Calculated properties

Compound	Space group	System	Functional	out-of-plane strain ε⊥ for the (0001) orientation [%]
dhcp aluminum	-	biaxially strained by +1% in the (0001) plane	DFT (PBEsol)	-0.417
Cu2InGaO4	P-3m1, trigonal	biaxially strained by -2.4% in the (0001) plane	DFT (PBEsol)	1.289
Si2CGe	R3m, rhombohedral	biaxially strained by +0.8% in the (0001) plane	DFT (PBE)	-0.518
TaWCSi	R3m, rhombohedral	biaxially strained by -2% in the (0001) plane	DFT (PBE)	2.405
CsTaS3	P63mc	+2% biaxial strain in the (0001) plane	r2SCAN meta-GGA	-0.173
GeSi3C4	P3m1, trigonal	biaxially strained by -0.75% in the (0001) plane	DFT (PBEsol)	0.169
Na2SO	P31m, trigonal	biaxially strained by +1% in the (0001) plane	DFT (PBE)	-0.461
Si3GeO8	R-3	-1.5% biaxial strain in the (0001) plane	DFT (PBEsol)	1.115
Ti2Mo5CrN8	P3m1, trigonal	biaxially strained by +3% in the (0001) plane	DFT (PBE)	-1.619
PbCaTi2O6	R3m, rhombohedral	biaxially strained by -1% in the (0001) plane	DFT (PBEsol)	0.716
PZT 50/50 (Pb2ZrTiO6)	R3m, rhombohedral	biaxially strained by +0.8% in the (0001) plane	DFT (PBEsol)	-0.622
MnHfO3	R3c, rhombohedral	biaxially strained by +0.75% in the (0001) plane	DFT (PBE)	-0.771
AgNiAsCl	R3m, rhombohedral	biaxially strained by +1.5% in the (0001) plane	DFT (PBEsol)	-1.096
Fe3SnGe	R3m, rhombohedral	biaxially strained by -1.5% in the (0001) plane	DFT (PBE)	0.878
Sc2Y2AlN5	R3m, rhombohedral	biaxially strained by +1.5% in the (0001) plane	DFT (PBEsol)	-0.716
GaAlNP	P3m1, trigonal	biaxially strained by +2% in the (0001) plane	DFT (PBEsol)	-1.111
WMoN2	P3m1, trigonal	biaxially strained by +1.2% in the (0001) plane	DFT (PBE)	-0.912
lithium gallium sulfide (LiGaS2)	P-3m1, trigonal	biaxially strained by +1.5% in the (0001) plane	DFT (PBEsol)	-0.601
delafossite copper tantalum nitride	R-3m, rhombohedral	biaxially strained by +1.2% in the (0001) plane	r2SCAN meta-GGA	-0.612
WMoSe4	P-6m2	+1% biaxial strain in the (0001) plane	r2SCAN+D3(BJ)	-0.459
Nb2Mo2SSe7	P3m1, trigonal	biaxially strained by +0.5% in the (0001) plane	PBE+D3(BJ)	-0.209
Mg2Zn3S4Se	R3m	+3% biaxial strain in the (0001) plane	DFT (PBEsol)	-2.321
In2PAs	R3m, rhombohedral	biaxially strained by +2.4% in the (0001) plane	DFT (PBE)	-1.309
K5AgSe3	P-62m, hexagonal	biaxially strained by -0.75% in the (0001) plane	DFT (PBEsol)	0.015